compound & space group & method & distance to the next valence band [eV] \\
\hline
Rb$_2$Ti(PO$_4$)$_2$ & P-3, No. 147 & DFT-r2SCAN & 0.00 \\